DFT-PBEsol gives Ge replacing P (GeP) in BaGaP2O8 (C2/m) (1 in 6) a density of states N(E) averaged over approximately E_F ± 0.4 eV of 0.755 states/eV per atom.
DFT-PBEsol predicts that a neutral In vacancy (site 3 of 4) in In8P7As (Pmmm) (32-atom cell) has a density of states N(E) averaged over approximately E_F ± 0.4 eV of 0.520 states/eV per atom.